Simulation summary

| crystal | space group | theory | remark | sizes of the largest moments within atomic spheres (Mo) [μB] |
|---|---|---|---|---|
| Dy5Mo2O12 | C2 | HSE06 | 4f moments left out | 0.51 |